DFT results

At the DFT-PBEsol level, triclinic Cd$_{5}$PbS$_{3}$Te$_{3}$ (space group P1, no. 1) shows a mean atomic volume of 30.1 Å³/atom.